First-principles data

Compound; Case; Functional; Remark; Result
a free-standing (101) film of 6 cation layers cut from tetragonal (P42/nmc) ZrO2; indexed on a 3.6 × 3.6 × 5.2 Å cell, bare, doped with 1 La for Zr and 1 interstitial H per 45 Å² cell, dopants in the second cation layer; r2SCAN+rVV10; not checked against measurements; "layer-resolved mean bond-vector change on doping, cation layer 1 from the dopant side 0.56 Å; layer-resolved mean bond-vector change on doping, cation layer 2 from the dopant side 0.44 Å; layer-resolved mean bond-vector change on doping, cation layer 3 from the dopant side 0.12 Å; layer-resolved mean bond-vector change on doping, cation layer 4 from the dopant side 0.03 Å; layer-resolved mean bond-vector change on doping, cation layer 5 from the dopant side 0.03 Å; layer-resolved mean bond-vector change on doping, cation layer 6 from the dopant side 0.06 Å"
unsupported w-AlN(101̄0) film (P6_3mc, 6 cation layers); unpassivated slab, 3×2 in-plane supercell, 1 La in place of Al per 92 Å², dopants in the outermost cation plane; r2SCAN+rVV10; not checked against measurements; "layer-resolved mean bond-vector change on doping, cation layer 1 from the dopant side 0.11 Å; layer-resolved mean bond-vector change on doping, cation layer 2 from the dopant side 0.02 Å; layer-resolved mean bond-vector change on doping, cation layer 3 from the dopant side 0.00 Å; layer-resolved mean bond-vector change on doping, cation layer 4 from the dopant side 0.00 Å; layer-resolved mean bond-vector change on doping, cation layer 5 from the dopant side 0.00 Å; layer-resolved mean bond-vector change on doping, cation layer 6 from the dopant side 0.00 Å"
slab model of the monoclinic Hf₀.₅Zr₀.₅O₂ (001) surface (P21/c, free-standing, 6 cation layers); alternate Hf and Zr planes, 2×1 cell, no passivation, 2 Lu for Hf and 1 V_O per 53 Å² of cell area, dopants in the topmost cation layer of the face with the lower vacuum level before doping; r2SCAN+rVV10; not checked against measurements; "average bond-vector distortion on doping, cation layer 1 counted from the higher-vacuum-level face of the undoped film 0.02 Å; average bond-vector distortion on doping, cation layer 2 counted from the higher-vacuum-level face of the undoped film 0.02 Å; average bond-vector distortion on doping, cation layer 3 counted from the higher-vacuum-level face of the undoped film 0.04 Å; average bond-vector distortion on doping, cation layer 4 counted from the higher-vacuum-level face of the undoped film 0.08 Å; average bond-vector distortion on doping, cation layer 5 counted from the higher-vacuum-level face of the undoped film 0.17 Å; average bond-vector distortion on doping, cation layer 6 counted from the higher-vacuum-level face of the undoped film 0.65 Å"
slab model of the monoclinic HfO₂ (001) surface (P21/c, free-standing, 6 cation layers); 2 × 1 lateral supercell, no passivation, Y_Hf ×2 and V_O ×1 per 53 Å² cell, dopants in the mid-slab layers; r2SCAN+rVV10; "not checked against measurements; the doped film is only metastable"; "average bond-vector change from doping in the 1-from-surface cation layer, both-face mean 0.05 Å; average bond-vector change from doping in the 2-from-surface cation layer, both-face mean 0.10 Å; average bond-vector change from doping in the 3-from-surface cation layer, both-face mean 0.28 Å"